DFT results

HSE06 gives an adatom of Ti on free-standing monolayer phosphorene (remark: the same atoms are lower as another defect; such sites, shapes and spins missed their lab check) a Ti atom height h relative to the outer atomic plane of the sheet at charge 0 of 1.58 angstrom, a Bader net charge on titanium in charge state 0 of 1.08 e, a d(Ti–P) to the nearest neighbour at q = -1 of 2.39 angstrom, a Ti atom height h relative to the outer atomic plane of the sheet at charge -1 of 1.22 angstrom and a Bader net charge on titanium in charge state -1 of 1.17 e.

HSE06 gives Ti_ads on the Se surface of free-standing monolayer 2H-MoSSe (Janus) (remark: the same atoms are lower as another defect; such sites, shapes and spins missed their lab check) a Ti atom height h relative to the outer atomic plane of the sheet at charge +1 of 1.83 angstrom, a Bader net charge on titanium in charge state +1 of 1.00 e, a net magnetic moment from spin at q = 0 of 4 μ_B, a d(Ti–Se) to the nearest neighbour at q = 0 of 2.49 angstrom, a Ti atom height h relative to the outer atomic plane of the sheet at charge 0 of 1.63 angstrom and a Bader net charge on titanium in charge state 0 of 0.96 e.

HSE06 gives Ti_ads on the Se surface of free-standing monolayer 2H-WSSe (Janus) (remark: the same atoms are lower as another defect; such sites, shapes and spins missed their lab check) a Ti atom height h relative to the outer atomic plane of the sheet at charge +1 of 1.82 angstrom, a Bader net charge on titanium in charge state +1 of 0.98 e, a net magnetic moment from spin at q = 0 of 4 μ_B, a d(Ti–Se) to the nearest neighbour at q = 0 of 2.69 angstrom, a Ti atom height h relative to the outer atomic plane of the sheet at charge 0 of 1.94 angstrom and a Bader net charge on titanium in charge state 0 of 0.64 e.

HSE06 predicts that a single Ti atom adsorbed on a suspended 2H-WTe₂ monolayer (remark: the same atoms are lower as another defect; such sites, shapes and spins missed their lab check) has a Ti atom height h relative to the outer atomic plane of the sheet at charge +1 of 1.90 angstrom, a Bader net charge on titanium in charge state +1 of 0.90 e, a net magnetic moment from spin at q = 0 of 0.0 μ_B, a d(Ti–Te) to the nearest neighbour at q = 0 of 2.50 angstrom and a Bader net charge on titanium in charge state 0 of 1.25 e.